Mg4Se3Te [R3m] by BEEF-vdW => bulk modulus 41 GPa
LaGaSe$_2$ [Pmc2$_1$] by DFT (PBEsol) => bulk modulus 66 GPa
GaAl4P5 [I-4] by GFN1-xTB (tight binding) => bulk modulus 65 GPa
Sr4SnS5 [I4/mmm] by DFT (PBEsol) => bulk modulus 55 GPa